rev-vdW-DF2 predicts that AlH(CH3)_ad on the CoAl(110) facet terminated by both Al and Co and already bearing CO at a surface density of 6.6 nm⁻² (surface cell area 0.91 nm²) has a shortest Al–Co bond length between adsorbate and surface of 2.32 angstrom, a minimum Al(ads)-Al(surf) bond distance of 2.81 angstrom, a shortest H–Co bond length between adsorbate and surface of 1.55 angstrom, an Al-C bond length of the adsorbed species of 1.95 angstrom, a C-H bond length of the adsorbed species of 1.10 angstrom and an Al-H bond length of the adsorbed species of 1.86 angstrom.